## orthorhombic In2S3 [Cmc21, orthorhombic]
r2SCAN+D3(BJ) results
conduction-band effective mass: 0.18 m₀

## monoclinic ordered Hg0.25Zn0.75Te [Pm, monoclinic], neutral Te vacancy (site 4 of 4), 32-atom simulation cell, with respect to the elemental phases
r2SCAN+SOC results
remark: doubtful: it includes the strain energy of another functional's geometry
formation enthalpy: 1.73 eV

## MoMn2Ga [Fm-3m], (110) surface, 8.2 Å film
optB86b-vdW results
remark: doubtful: it includes the strain energy of another functional's geometry
surface energy: 2.09 J m⁻²

## tetragonal Ti2Pt2Pd [P4/mbm, tetragonal], Zn-on-Pt substitution, sublattice concentration 1/12
DFT (PBEsol) results
DOS near EF (about ±0.4 eV): 0.726 states/eV per atom

## trigonal Al3PSb2 [P3m1, trigonal], Ge-on-P substitution (site 2 of 2), sublattice concentration 1/8
HSE06 hybrid DFT results
substitutional energy: 1.78 eV

## tetragonal Rb2TeO2F4 [I4/m, tetragonal]
AM05 results
computed widest gap in the density of states around EF: 3.452 eV
computed HOMO-LUMO energy gap ΔEHL: 3.452 eV

## Ag7Al3 [P-1]
EAM (force field) results
polycrystalline shear modulus in the Voigt-Reuss-Hill approximation: 30.83 GPa
Young's modulus E in the Hill approximation: 83.82 GPa
Poisson's ratio νH in the Hill approximation: 0.359
longitudinal sound speed in the polycrystalline material: 4.125 km/s
transverse acoustic velocity vT in polycrystalline form: 1.932 km/s
Debye temperature (elastic): 252.8 K

## Y3CuGa2Al3 [P-62m]
HSEsol results
computed band-gap energy: 0.00 eV

## triclinic SrCa3Rh [P-1, triclinic]
r2SCAN+SOC results
DOS near EF (about ±0.4 eV): 0.657 states/eV per atom

## tetragonal Ti3Rh2Pd (101) surface [P4/mmm, tetragonal], film thickness 11.2 Å
HSE12s results
computed band-gap energy: 0.00 eV

## monoclinic YInI6 [C2, monoclinic]
HSE06+D3 results
cell volume per atom: 43.4 A^3/atom

## tetragonal Sr2CrTaO6 [I4/m, tetragonal], neutral Sr vacancy, 30-atom simulation cell
r2SCAN+rVV10 results
remark: not the ground state; doubtful: the run may have ended in a false, metastable or unconverged electronic or spin state
largest atomic spin magnetic moment: 2.178 μ_B